Computed values

With r2SCAN+rVV10, we obtain for CaSnF6 (R-3) a compression modulus of 19 GPa.
With DFT-r2SCAN, we obtain for interstitial P in Ta2NbC2 (C2/c) an interstitial phosphorus binding energy of -0.50 eV, a relaxation volume Ω_rel of an interstitial phosphorus atom of 13.8 Å3 and a change in total magnetization of the cell upon insertion of one P atom of 0.00 μB.